DFT results

At the r²SCAN+U level, CuFe₂(AsO₄)₂(OH)₂ in P1̄ shows an energy above hull of 0.0 meV/atom and a density of 4.34 g/cm³. According to DFT (r2SCAN), Sc₆SbS₅ in C2/m has a states at the Fermi level per eV per atom of its element (Sc 3d) of 0.82, a states at the Fermi level per eV per atom of its element (Sb 5s) of 0.004, a states at the Fermi level per eV per atom of its element (Sb 5p) of 0.15 and a states at the Fermi level per eV per atom of its element (S 3p) of 0.054. At the DFT (r2SCAN) level, CaFe₂Ga₃ intermetallic in Cmcm shows a nearest neighbours (Fe–Ga) of 2.46 Å and a nearest neighbours (Ca–Ga) of 3.11 Å. According to DFT (r2SCAN), Ir₄PtIn₅ intermetallic in P4/mmm has a resistivity times mean free path along worst axis of 15.1 ×10⁻¹⁶ Ω m².